First-principles data

amorphous In-Ga-O with In:Ga = 2:1, O atom (bonded to 3 In; 3.86 Å from the defect) at an O vacancy holding one H (charge -1; as H on metal; the missing O was bonded to 4 In; nearest metals In at 2.0 Å, In at 2.2 Å, In at 2.4 Å, In at 2.6 Å and Ga at 3.4 Å) by r²SCAN (remark: such values missed their lab check; a learned potential made the glass; it may ionize in a larger cell; metals trap two of the electrons, and in HSE06 such forms are almost never as stable as charge +1; includes a lasting rearrangement of the glass) => ¹⁷O QCC (C_Q) 4.09 MHz, asymmetry ηQ of the quadrupole coupling tensor 0.53